DFT results

| formula | space group | method | result |
|---|---|---|---|
| BiMgO2F | P4mm | r2SCAN shifted to the HSE06 gap | index of refraction at 589 nm for light polarized perpendicular to the c-axis 2.03; nc(589 nm) 1.90 |
| AlSnSbO6 | P-31c | r2SCAN shifted to the HSE06 gap | index of refraction at 589 nm for light polarized perpendicular to the c-axis 1.96; nc(589 nm) 1.90 |
| C32H22F2N6NiS4 | P-1 | r2SCAN+rVV10 shifted to the HSE06 gap | refractive index n at 13° from [100] (λ = 589 nm) 1.76; RI at 589 nm (vibration direction 49° from b) 1.97; refractive index n for 589 nm light polarised at 36° to the c axis 2.21 |
| Li3Sc2PuTe6 | C2/m | r2SCAN+rVV10 shifted to the HSE06 gap | refractive index at 589 nm for light polarized nearly perpendicular to the ab plane 3.15; RI at 589 nm (vibration direction 37° from b) 3.90; refractive index n at 38° from [100] (λ = 589 nm) 3.95 |
| TlLaS2 | R-3m | r2SCAN+rVV10 shifted to the HSE06 gap | index of refraction at 589 nm for light polarized perpendicular to the c-axis 2.70; nc(589 nm) 2.71 |
| Ca5VN5 | Pbcm | r2SCAN shifted to the HSE06 gap | refractive index for 589 nm light polarised parallel to the a-axis 2.55; real part of the refractive index for E ∥ b at 589 nm 2.59; nc(589 nm) 2.55 |
| huntite-type LuAl3(BO3)4 | - | r2SCAN shifted to the HSE06 gap | index of refraction at 589 nm for light polarized perpendicular to the c-axis 1.75; nc(589 nm) 1.69 |
| Cs3KCd2Pb2 | Pm | r2SCAN shifted to the HSE06 gap + SOC | refractive index n for 589 nm light polarised at 52° to the c axis 3.44; real part of the refractive index for E ∥ b at 589 nm 3.21; refractive index n at 35° from [100] (λ = 589 nm) 2.48 |
| NaCa2PuF8 | I4/mmm | r2SCAN shifted to the HSE06 gap | index of refraction at 589 nm for light polarized perpendicular to the c-axis 1.49; nc(589 nm) 1.50 |
| BaSb2B4O12 | C2/c | r2SCAN shifted to the HSE06 gap | refractive index n for 589 nm light polarised at 3° to the c axis 1.68; real part of the refractive index for E ∥ b at 589 nm 1.76; refractive index n for 589 nm light polarised nearly normal to the b–c plane 1.77 |
| AgFeBr4 | P-42c | r2SCAN+U+rVV10 shifted to the HSE06 gap | index of refraction at 589 nm for light polarized perpendicular to the c-axis 2.21; nc(589 nm) 2.30 |
| Cu2FeScO4 | P-3m1 | r2SCAN+U shifted to the HSE06 gap | index of refraction at 589 nm for light polarized perpendicular to the c-axis 2.94; nc(589 nm) 2.77 |
| LiAg2Br2Cl | Cmc21 | r2SCAN+rVV10 shifted to the HSE06 gap | refractive index for 589 nm light polarised parallel to the a-axis 1.89; real part of the refractive index for E ∥ b at 589 nm 1.90; nc(589 nm) 1.90 |
| Sr2SnGeTe4 | P2/m | r2SCAN+rVV10 shifted to the HSE06 gap | refractive index at 589 nm for light polarized nearly perpendicular to the ab plane 3.79; refractive index n at 5° from [100] (λ = 589 nm) 4.48; real part of the refractive index for E ∥ b at 589 nm 4.50 |
| LaAl3AmO7 | P21 | r2SCAN shifted to the HSE06 gap | refractive index n for 589 nm light polarised nearly normal to the b–c plane 2.03; real part of the refractive index for E ∥ b at 589 nm 2.10; refractive index n for 589 nm light polarised at 9° to the c axis 2.20 |
| MgGa2Te2Se2 | C2 | r2SCAN+rVV10 shifted to the HSE06 gap | refractive index n for 589 nm light polarised at 57° to the c axis 2.88; real part of the refractive index for E ∥ b at 589 nm 2.89; refractive index n at 13° from [100] (λ = 589 nm) 2.98 |
| aluminum oxybromide (AlOBr) | Pca21 | r2SCAN+rVV10 shifted to the HSE06 gap | refractive index for 589 nm light polarised parallel to the a-axis 1.71; real part of the refractive index for E ∥ b at 589 nm 1.84; nc(589 nm) 1.72 |
| KNa2TlI4 | P2/m | r2SCAN shifted to the HSE06 gap + SOC | refractive index for 589 nm light polarised parallel to the a-axis 2.06; real part of the refractive index for E ∥ b at 589 nm 2.06; index of refraction at 589 nm for light polarized perpendicular to the ab-plane 2.11 |
| Eu3(SeO3)2Cl2 | C2 | r2SCAN shifted to the HSE06 gap | refractive index n for 589 nm light polarised at 11° to the c axis 2.02; real part of the refractive index for E ∥ b at 589 nm 2.06; refractive index n at 17° from [100] (λ = 589 nm) 2.14 |
| RbK2IrO2 | Pnnm | r2SCAN shifted to the HSE06 gap | refractive index for 589 nm light polarised parallel to the a-axis 2.02; real part of the refractive index for E ∥ b at 589 nm 2.04; nc(589 nm) 2.09 |
| SrCaCd2O4 | Cmmm | r2SCAN shifted to the HSE06 gap | refractive index for 589 nm light polarised parallel to the a-axis 2.29; real part of the refractive index for E ∥ b at 589 nm 2.28; nc(589 nm) 2.28 |
| Rb3La3NpO8 | R-3m | r2SCAN shifted to the HSE06 gap | index of refraction at 589 nm for light polarized perpendicular to the c-axis 1.87; nc(589 nm) 1.75 |
| AgScW2O8 | C2/c | r2SCAN shifted to the HSE06 gap | real part of the refractive index for E ∥ b at 589 nm 2.24; refractive index n for 589 nm light polarised at 12° to the c axis 2.33; refractive index n at 12° from [100] (λ = 589 nm) 2.43 |
| Na2AgF6 | P21/c | r2SCAN shifted to the HSE06 gap | real part of the refractive index for E ∥ b at 589 nm 1.78; nc(589 nm) 1.81; refractive index along a* (λ = 589 nm) 1.88 |